gaseous InMe(OtBu), name: (tert-butoxo)(methyl)indium; ωB97X-D3(BJ); ZPVE 4.368 eV
gaseous ZrCl2(OtBu)⁻, singlet, anion of: (tert-butoxo)dichlorozirconium; ωB97X-D3(BJ); ZPVE 3.467 eV
gaseous SiF4(py)⁻, doublet, anion of: tetrafluoro(pyridine)silicon; ωB97X-D3(BJ); ZPVE 2.757 eV
gaseous YCp2⁻, singlet, anion of: bis(cyclopentadienyl)yttrium; ωB97X-D3(BJ); ZPVE 4.538 eV
gaseous Ru(dmpd)2⁺, doublet, cation of: bis(2,4-dimethylpentadienyl)ruthenium; ωB97X-D3(BJ); ZPVE 8.874 eV
gaseous Se(NH2)2⁺, doublet, cation of: diamidoselenium; ωB97X-D3(BJ); ZPVE 1.414 eV; minimum harmonic frequency ω_min 63 1/cm; highest harmonic vibrational frequency 3662 1/cm
gaseous CH2ClBr, name: bromochloromethane; ωB97X-D3(BJ); ZPVE 0.797 eV; minimum harmonic frequency ω_min 233 1/cm; highest harmonic vibrational frequency 3236 1/cm
gaseous SiFCl3⁺, doublet, cation of: trichlorofluorosilane; ωB97X-D3(BJ); ZPVE 0.229 eV; minimum harmonic frequency ω_min 133 1/cm; highest harmonic vibrational frequency 1035 1/cm
gaseous Ta(NEtMe)⁻, quartet, anion of: (ethylmethylamido)tantalum; ωB97X-D3(BJ); ZPVE 2.964 eV
gaseous Pd(PF3)2⁺, doublet, cation of: bis(trifluorophosphine)palladium; ωB97X-D3(BJ); ZPVE 0.591 eV
gaseous MoI4⁻, quartet, anion of: molybdenum tetraiodide; ωB97X-D3(BJ); ZPVE 0.068 eV; minimum harmonic frequency ω_min 24 1/cm; highest harmonic vibrational frequency 257 1/cm
gaseous LaOBr⁻, doublet, anion of: bromooxolanthanum; ωB97X-D3(BJ); ZPVE 0.066 eV
gaseous Ru(O)H2, name: dihydridooxoruthenium; ωB97X-D3(BJ); ZPVE 0.453 eV
gaseous LaF3⁺, doublet, cation of: lanthanum trifluoride; ωB97X-D3(BJ); ZPVE 0.119 eV
gaseous MoO2Cl2(OMe2)⁺, doublet, in loosely held pieces, cation of: dichloro(dimethyl ether)dioxomolybdenum; ωB97X-D3(BJ); ZPVE 2.389 eV
gaseous BBr3(SMe2)⁺, doublet, in loosely held pieces, cation of: tribromo(dimethyl sulfide)boron; ωB97X-D3(BJ) (remark: DFT may falsely share the charge between the ion's pieces); ZPVE 2.262 eV
gaseous Ir(CO)(NH3)⁺, triplet, cation of: ammine(carbonyl)iridium; ωB97X-D3(BJ); ZPVE 1.305 eV; minimum harmonic frequency ω_min 90 1/cm; highest harmonic vibrational frequency 3552 1/cm
gaseous IrH2Cl2⁻, singlet, anion of: dichlorodihydridoiridium; ωB97X-D3(BJ); ZPVE 0.458 eV; minimum harmonic frequency ω_min 107 1/cm; highest harmonic vibrational frequency 2478 1/cm
gaseous Ni(CO)3⁻, doublet, anion of: tricarbonylnickel; ωB97X-D3(BJ); ZPVE 0.632 eV; minimum harmonic frequency ω_min 64 1/cm; highest harmonic vibrational frequency 2044 1/cm
gaseous AsOCl3⁺, doublet, cation of: trichlorooxoarsenic; ωB97X-D3(BJ); ZPVE 0.197 eV; minimum harmonic frequency ω_min 109 1/cm; highest harmonic vibrational frequency 769 1/cm
gaseous Ni(EtCp)F⁻, doublet, anion of: (ethylcyclopentadienyl)fluoronickel; ωB97X-D3(BJ); ZPVE 3.813 eV
gaseous Cr(CO)2⁺, sextet, cation of: dicarbonylchromium; ωB97X-D3(BJ); ZPVE 0.390 eV; minimum harmonic frequency ω_min 36 1/cm; highest harmonic vibrational frequency 2329 1/cm
gaseous Nb(NtBu)Cl3⁺, doublet, cation of: (tert-butylimido)trichloroniobium; ωB97X-D3(BJ); ZPVE 3.540 eV
gaseous HfO⁻, doublet, anion of: hafnium monoxide; ωB97X-D3(BJ); ZPVE 0.054 eV; harmonic vibrational frequency 872 1/cm
gaseous InMe(acac), name: (acetylacetonato)(methyl)indium; ωB97X-D3(BJ); ZPVE 4.029 eV
gaseous CdI2, name: cadmium diiodide; ωB97X-D3(BJ); ZPVE 0.035 eV
gaseous dioxane, name: 1,4-dioxane; ωB97X-D3(BJ); ZPVE 3.369 eV
gaseous SbHMe⁻, singlet, anion of: hydrido(methyl)antimony; ωB97X-D3(BJ); ZPVE 1.121 eV; minimum harmonic frequency ω_min 162 1/cm; highest harmonic vibrational frequency 3125 1/cm
gaseous AlF2Br⁻, doublet, anion of: bromodifluoroaluminium; ωB97X-D3(BJ); ZPVE 0.146 eV
gaseous SbHF2, name: difluorohydridoantimony; ωB97X-D3(BJ); ZPVE 0.300 eV
gaseous AlMe(OSiH3)⁻, singlet, anion of: methyl(siloxo)aluminium; ωB97X-D3(BJ); ZPVE 1.723 eV
gaseous SnH2Br2, name: dibromodihydridotin; ωB97X-D3(BJ); ZPVE 0.433 eV; minimum harmonic frequency ω_min 78 1/cm; highest harmonic vibrational frequency 2034 1/cm